DFT results

DFT (PBEsol) gives BaBi$_{3}$ (Pm$\bar{3}$m, #221) a V/N of 32 A^3/atom.
PET-OMAD-S (machine-learned potential) predicts that TaMoSiC$_{3}$ (Cm, #8) has a V/N of 12 A^3/atom.
PET-MAD-S 1.6 (machine-learned potential) gives Au$_{2}$AgCuIn (R3m, #160) a V/N of 18 A^3/atom.
PET-OMat-S (machine-learned potential) predicts that ordered Sn$_{0.2}$Ge$_{0.8}$S$_{0.2}$Te$_{0.8}$ (Cm, #8) (remark: doubtful) has a V/N of 28 A^3/atom.
PET-OMAD-S (machine-learned potential) gives Al2B4As3PSb2 (Cm) a V/N of 18 A^3/atom.
r2SCAN meta-GGA predicts that GaTaO$_{4}$ (I4$_{1}$md, #109) has a V/N of 11 A^3/atom.
DFT (PBEsol) gives Cs$_{2}$Li$_{2}$SiO$_{4}$ (P$\bar{1}$, #2) a V/N of 16 A^3/atom.
r2SCAN meta-GGA predicts that ordered Ti$_{2}$HfIr$_{2}$CoAl$_{0.5}$Ga$_{1.5}$ (Fmm2, #42) has a V/N of 15 A^3/atom.
DFT (PBEsol) gives Ir$_{4}$Pd$_{5}$ (I4/mmm, #139) a V/N of 14 A^3/atom.
r2SCAN meta-GGA predicts that ordered CdS$_{0.4}$Te$_{0.6}$ (Imm2, #44) has a V/N of 31 A^3/atom.
PET-OMat-S (machine-learned potential) gives Mo8IrRuPt4Ni2 (Imm2, #44) a V/N of 15 A^3/atom.
DFT (PBEsol) predicts that Sc$_{3}$SiSe (P2$_{1}$/m, #11) has a V/N of 21 A^3/atom.